compound & case & method & density of states N(E) averaged over approximately E$_{F}$ ± 0.2 eV [states/eV per atom] & average electron speed at the Fermi level [10⁵ m/s] & spin polarization around the Fermi energy [%] & max. atomic spin moment m$_{s}$ [μB] & strain energy [meV atom⁻¹] & mean in-plane normal stress in the tension-positive convention [GPa] & experimental value \\
\hline
Heusler MnCo$_{2}$Si & +4.5% equibiaxial strain in (110), other strain components zero & DFT-r2SCAN & 0.335 & 5.049 & 80.94 & 3.291 & 67.38 & 19.41 & unstrained MnCo2Si (Heusler, Fm-3m): ordered moment = 3.57 μB (for Mn) \\